Ga-Zn-O in the amorphous phase (Ga:Zn at. ratio 1:5), Zn atom (bonded to 4 O at 1.93 to 2.05 Å), pristine, quenched model 4
functional: LAK on r²SCAN geometries
remark: such values missed their lab check; a learned potential made the glass
QCC C_Q for Zn-67: 16.3 MHz

Ga-Zn-O in the amorphous phase (Ga:Zn at. ratio 1:2), Zn atom (bonded to 4 O; 2.98 Å from the defect) at interstitial H (charge +1; as a hydroxyl; nearest metals Zn at 2.3 Å, Zn at 2.4 Å, Ga at 2.5 Å, Zn at 2.8 Å and Zn at 3.0 Å)
functional: HSE06 on r²SCAN geometries
remark: such values missed their lab check; a learned potential made the glass; the sign means little, as η is near 1
QCC C_Q for Zn-67: 26.6 MHz

In-Zn-O in the amorphous phase (In:Zn at. ratio 1:5), Zn atom (neighbours O at 1.85, 1.97, 2.05 and 2.29 Å; nearest metal Zn at 2.67 Å; 2.03 Å from the defect) at an O vacancy (charge +2; the missing O was bonded to 4 Zn; nearest metals Zn at 1.9 Å, Zn at 2.0 Å, Zn at 2.1 Å, Zn at 2.9 Å and Zn at 3.3 Å)
functional: HSE06 on r²SCAN geometries
remark: such values missed their lab check; a learned potential made the glass; the sign means little, as η is near 1
QCC C_Q for Zn-67: -40.3 MHz
asymmetry parameter η of the electric field gradient tensor: 0.97

In-Ga-Zn oxide (amorphous, 2:1:3 metal atomic ratio), Zn atom (neighbours O at 1.96, 2.04, 2.04 and 2.05 Å; nearest metal In at 3.07 Å; 2.5 Å from the defect) at interstitial H (charge +1; as a hydroxyl; nearest metals Zn at 2.5 Å, Zn at 2.5 Å, Zn at 2.6 Å, In at 2.7 Å and In at 3.2 Å)
functional: r²SCAN
remark: such values missed their lab check; a learned potential made the glass; includes a lasting rearrangement of the glass
QCC C_Q for Zn-67: -15.4 MHz
asymmetry parameter η of the electric field gradient tensor: 0.53

In-Zn-O in the amorphous phase (In:Zn at. ratio 1:2), Zn atom (bonded to 4 O at 1.92 to 2.07 Å) (the lower in coupling of 2 such), pristine, quenched model 4
functional: r²SCAN with semicore states
remark: such values missed their lab check; a learned potential made the glass
QCC C_Q for Zn-67: -23.4 MHz